Simulation summary

Task: estimate the r2SCAN+rVV10 with HSE06 band edges result for V(S) in TiS₃ (space group P2₁/m) (lattice site 2e (0.62, 0.25, 0.83), growth environment where the defect forms most readily).
Answer: midgap formation energy 0.23 eV

Task: estimate the HSE result for Hf on Si's site next to interstitial O in alpha-quartz SiO2 (space group P3221) (remark: shallow levels aren't counted).
Answer: highest stable charge state q_max 2 e and lowest stable charge state q_min -2 e

Q: What does r2SCAN+rVV10 with HSE06 band edges give for V(Ga) in GaCdSbS (space group R3m) (remark: further charges may be stable)?
A: The N_unpaired (q = -1) is 0.00 and the N_unpaired (q = -2) is 1.

Task: estimate the HSE result for phenakite-type BeLi₂F₄(11-20) (top layer a half-occupied layer of F, then 2 F and Li₂Be, from the bulk band edges).
Answer: EA 0.90 eV

Task: estimate the PBE0 result for Al on Hf's site next to Sr on Hf's site in monoclinic HfO2 (space group P21/c) (remark: the host may rearrange around Al_Hf–Sr_Hf(-1)).
Answer: (3−/−) thermodynamic transition level above the valence band edge 2.39 eV

Task: estimate the r²SCAN result for V(Ta)[0] in Ta₂ZnO₆ (space group Pbcn) (Wyckoff position 4c at (0, 0.44, 0.25), Ta-rich limit).
Answer: formation energy before geometry optimization 19.24 eV and total moment difference (final − initial) 1 μ_B

Q: What does r2SCAN+rVV10 give for the (100) surface of Mg2CdZn2Se5 (space group Imm2) (ending in Mg2CdZn2Se5 over Mg2CdZn2Se5)?
A: The isotropic surface stress f (tensile positive) is 0.2 N/m.

Q: What does HSE give for V(O) in Zr₃HfO₈ (space group I-42m) (Wyckoff position 8i (0.25, 0.25, 0.1)) (remark: further charges may be stable)?
A: The (0/2+) thermodynamic transition level above the valence band edge is 4.57 eV and the (0/2+) thermodynamic transition level below the conduction band edge is 1.27 eV.

Q: What does r2SCAN+rVV10 give for HfSbS₄ (space group C2/m)?
A: The exfoliation energy (E_exf) is 16.6 meV/Å², the exfoliation energy E_exf is 65 meV per atom, the density of states D(EF) of the free-standing layer is 0.31 per eV per atom, the work function of the layer is 5.94 eV and the overall nucleus-to-nucleus thickness of the 2D sheet is 2.93 Å.

Task: estimate the HSE result for Sc₂Sr₃O₆(103) (space group I4/mmm) (top layer Sr, then 2 O, from the bulk band edges).
Answer: EA 0.08 eV

Task: estimate the r²SCAN result for Mn₃Tm₂Si₅(100) (space group P4/mnc) (top layer 3 Si, then Tm).
Answer: work function φ 4.12 eV

Q: What does HSE give for interstitial Zn in CdZn2Te3 (space group Cc)?
A: The (+/2+) thermodynamic transition level above the valence band edge is 1.37 eV, the (+/2+) thermodynamic transition level below the conduction band edge is 0.64 eV, the (0/+) thermodynamic transition level above the valence band edge is 1.55 eV and the donor ionization energy (0/+) is 0.46 eV.